Calculated properties

Formula; System; Method; Remark; Overall reaction energy per atom removed [eV]
fluorinated α-Al2O3(0001), with 10.2 F per nm²; reaction Al* + 3 F* + NH3(g) → Al vacancy + AlF2(NH2)(g) + HF(g) at a top Al atom (originally bonded to 3 F and 3 O), in a rebuilt form of the surface, 1.37 nm² cell; rev-vdW-DF2//r²SCAN+rVV10; "r2SCAN+rVV10 missed its lab check on which materials etch; the surface has many rebuilt forms, and lower ones may exist"; 4.91